First-principles data

Formula, System, Method, Remark, q_Bader(Kr) [e], Maximum host-atom displacement [angstrom], Strain energy stored in the glass [eV]
amorphous Sc2O3, "one Kr atom, at one cell's bottleneck, in a ring of 5 Sc and 5 O atoms, centred 0.7 Å from the nearest atom of the undisturbed glass, closest contact Kr to Sc 2.52 Å, at the transition state", r2SCAN+rVV10, "a learned potential made the glass; bonds of the glass change; counted from a lower form of the glass; one of the path's saddles is unconfirmed, so the barrier may be too low; a lower path may be missing", -0.01, 2.22, 3.87